Computed values

crystal & system & method & remark & Bader charge of Si (ground state) [e] & Bader charge of Si (with the core hole, counting its charge) [e] \\
\hline
clean (100) surface of silicon with p(2×2) ordering of buckled dimers & surface Si atom (bonded to 3 Si, and to N of the adsorbate; 0.3 Å below the adsorbate-free surface's top heavy atom) beside reacted Ta(NtBu)(NEt2)3 (split into C12H29N3Ta (on Si) and C4H10N (on Si)), θ = 0.42 nm⁻² & r2SCAN on r2SCAN+rVV10 geometries & other products may be lower & 0.48 & -0.32 \\
H-terminated 4H-SiC(0001) (one H per surface Si) & surface Si atom (bonded to 3 C, and to F of the adsorbate; level with the adsorbate-free surface's top heavy atom; one of 2 alike) beside reacted ClF3 (split into ClF (with no bond to the surface) and 2 × F (on Si)), θ = 1.02 nm⁻² & r2SCAN on r2SCAN+rVV10 geometries & other products may be lower & 2.91 & 2.14 \\
clean β-Si$_{3}$N$_{4}$(0001) surface & surface Si atom (bonded to 3 N, and to O of the adsorbate; 0.3 Å below the adsorbate-free surface's top heavy atom) beside intact adsorbed dicobalt hexacarbonyl tert-butylacetylene, θ = 0.67 nm⁻² & r2SCAN on r2SCAN+rVV10 geometries & the surface is metastable, as it has a lower form; partly dissociated, with a bond stretched by over 18%; at best metastable, as a reacted form is lower; a bond of the surface opens & 3.10 & 3.08 \\